{"compound": "Pt2NiAl4", "space_group": "R-3m, #166", "method": "r2SCAN+rVV10", "volume [Å³ per atom]": 14.7}
{"compound": "Mg2Pd", "space_group": "I4/mcm, #140", "system": "(100) facet, 9.5 Å film", "method": "DFT (r2SCAN)", "work function [eV]": 3.37}